Computed values

PBE run on β-lithium aluminide(110) slab in Fd-3m, film thickness 6.7 Å finished: WF = 4.06 eV
PBEsol run on GeSiN2O in P21 finished: average volume per atom = 12.9 Å3/atom
HSE06 run on Y2AlInN4 in R3m, neutral Al_In center, periodic cell with 32 atoms finished: calculated widest DOS gap near the Fermi level EF = 1.965 eV, calculated HOMO-LUMO gap = 1.965 eV
PBEsol run on Ga3P2Sb in P3m1, neutral Cu_i center, periodic cell with 24 atoms (remark: doubtful) finished: mean density of states in a window of roughly ±0.4 eV centred on EF = 0.164 states/eV per atom
r2SCAN run on zircon thorium germanate, La_Th center, substituted fraction x = 1/6 finished: ΔE_sub = 4.03 eV
optB88-vdW run on Sr2PbHfO6 in Fm-3m finished: average volume per atom = 14.9 Å3/atom
r2SCAN run on Nd2CuO4 (neodymium cuprate) in I4/mmm finished: net spin moment = 0.82 μB/atom
r2SCAN run on NiCuAl3 in P-3m1, Li_Cu center, substituted fraction x = 1/6 finished: ΔE_sub = 0.80 eV
LDA run on La2Ni2I(11-20) slab in P-6m2, film thickness 6.1 Å finished: mean density of states in a window of roughly ±0.2 eV centred on EF = 1.019 states/eV per atom
PBE run on TaC (tantalum carbide) in P63mc, (10-10) face, film thickness 14.7 Å finished: calculated energy band gap = 0.00 eV
PBE+D3 run on MgZnCl4 in P2/m, atomically thin sheet, 1 ML finished: conduction band minimum below the vacuum level = 3.32 eV
PBE run on Ge3Si2C in Cm, neutral Vac_Ge center (site 2 of 6), periodic cell with 36 atoms finished: mean density of states in a window of roughly ±0.4 eV centred on EF = 0.151 states/eV per atom